Calculated properties

| crystal | space group | method | remark | magnetization M [μB per atom] |
|---|---|---|---|---|
| trigonal Sr3Au2O4 | P-3m1 | DFT (r2SCAN) | - | 0.00 |
| trigonal La6Gd2O11 | P-3m1 | DFT (r2SCAN) | - | 0.00 |
| BaSO4 | P-43m | DFT (r2SCAN) | - | 0.00 |
| CuSe | P4/nmm | r²SCAN+rVV10 | - | 0.00 |
| orthorhombic CuSn2Bi3 | Imm2 | r²SCAN+rVV10 | - | 0.00 |
| orthorhombic BaHfTe2 | Pmmn | DFT (r2SCAN) | the magnetic order is undecided | 0.05 |
| monoclinic Ga8C | P21/c | DFT (r2SCAN) | - | 0.00 |
| monoclinic Cu2O(O2) | C2/c | r²SCAN+U | - | 0.00 |
| Hf2Mn3SiH3 | R3m | DFT (r2SCAN) | - | 0.00 |
| cubic Ti3VN4 | Pm-3m | DFT (PBEsol) | - | 0.00 |
| Ga2AlAs3 | Cc | DFT (r2SCAN) | - | 0.00 |
| tetragonal Ba2Sr2MnFeWSbO12 | P42 | DFT (r2SCAN) | - | 0.00 |
| tetragonal MnCoAl2 | P4/mmm | DFT (r2SCAN) | - | 0.64 |
| monoclinic CaTi2Te5 | Cm | DFT (r2SCAN) | - | 0.00 |
| orthorhombic SrTiO2 | Cmcm | r²SCAN+U | - | 0.00 |
| cubic NiSnTe | P213 | DFT (r2SCAN) | - | 0.00 |
| zinc-blende beryllia | - | DFT (r2SCAN) | - | 0.00 |
| rhombohedral Sr2RuIO6 | R-3 | r²SCAN+rVV10 | the magnetic order is undecided | 0.10 |
| monoclinic SrCrF6 | C2/m | r²SCAN+U | the magnetic order is undecided | 0.25 |
| tetragonal LiAgAl2Te4 | I-4 | r²SCAN+rVV10 | - | 0.00 |
| cubic FrK2As | Fm-3m | DFT (r2SCAN) | - | 0.00 |
| PtSi2As4 | P21/c | r²SCAN+rVV10 | - | 0.00 |
| tetragonal Sr4Mg3 | I4/mmm | DFT (r2SCAN) | - | 0.00 |
| monoclinic GeReS3 | P21/c | vdW-DF-cx | - | 0.00 |
| FeAl2Br8 | C2/m | r²SCAN+U+rVV10 | - | 0.00 |
| orthorhombic Sr12Co5FeGa6As6O18 | C222 | DFT (r2SCAN) | - | 0.00 |
| rhombohedral Bi4PoTe4Se | R3m | rev-vdW-DF2 | - | 0.00 |
| monoclinic In7Si | P21/m | DFT (PBEsol) | - | 0.00 |
| monoclinic CuCoCr2Te6 | Cm | r²SCAN+rVV10 | the magnetic order is undecided | 0.00 |
| monoclinic YTiNbMo2O12 | Cm | r²SCAN+rVV10 | - | 0.00 |
| rhombohedral Y2Ti2Si3 | R-3m | DFT (r2SCAN) | - | 0.39 |
| triclinic Ta3Ni2Ga | P-1 | DFT (r2SCAN) | - | 0.00 |